Calculated properties

Within harmonic transition-state theory on r2SCAN+rVV10//rev-vdW-DF2, CCHCHC(C)C* dissociation into CCHCHCC* and C* on Ru(0001) (remark: the same calculation in rev-vdW-DF2 missed its lab check on barriers) is found to have a log10(k1/s⁻¹), forward step, T = 200 °C of 3.8, a log10(k1/s⁻¹), forward step, T = 300 °C of 5.5, a log10(k1/s⁻¹), forward step, T = 400 °C of 6.7 and a log10 of the site-normalized backward rate constant in s⁻¹ at unit coverages, 300 °C of 1.5.

the dissociation of adsorbed CH3C into adsorbed CH2C and H on Mo(321) was studied in harmonic transition-state theory on rev-vdW-DF2 (remark: this method missed its lab check on barriers), where its log10(k1/s⁻¹), forward step, T = 200 °C equals 11.1, its log10(k1/s⁻¹), forward step, T = 300 °C equals 11.5, its log10(k1/s⁻¹), forward step, T = 400 °C equals 11.7 and its log10 of the site-normalized backward rate constant in s⁻¹ at unit coverages, 300 °C equals 5.6.

the reaction Rh(EtCp)(chd)* → Rh(chd)* + (EtCp)* on Rh(211) (chd: 1,3-cyclohexadiene) was studied in harmonic transition-state theory on r2SCAN+rVV10//rev-vdW-DF2 (remark: the same calculation in rev-vdW-DF2 missed its lab check on barriers; DFT didn't follow the whole path; the saddle is mainly another motion than the bond's breaking; the slab's lower magnetic state isn't used), where its log10(k1/s⁻¹), forward step, T = 200 °C equals 11.5, its log10(k1/s⁻¹), forward step, T = 300 °C equals 11.8, its log10(k1/s⁻¹), forward step, T = 400 °C equals 12.0, its log10 of the site-normalized backward rate constant in s⁻¹ at unit coverages, 300 °C equals -2.6 and its log10 of the reactive sticking coefficient at 300 °C equals 0.0.

Within harmonic transition-state theory on optB88-vdW//rev-vdW-DF2, the reaction Ir(CH2CHCH2)3* + O* → Ir(CH2CHCH2)2* + CH2CH(CH2)O* on Ir(211) (remark: the same calculation in rev-vdW-DF2 missed its lab check on barriers; the path may rise further; a much lower path may exist; only an estimate, as no saddle converged; further bonds break past the saddle) is found to have a log10 of the forward rate coefficient in s⁻¹ per surface site at 200 °C, for unit coverages of the reactants of -41.3, a log10 of the forward rate coefficient in s⁻¹ per surface site at 300 °C, for unit coverages of the reactants of -31.4, a log10 of the forward rate coefficient in s⁻¹ per surface site at 400 °C, for unit coverages of the reactants of -24.4 and a log10 of the site-normalized backward rate constant in s⁻¹ at unit coverages, 300 °C of -31.7.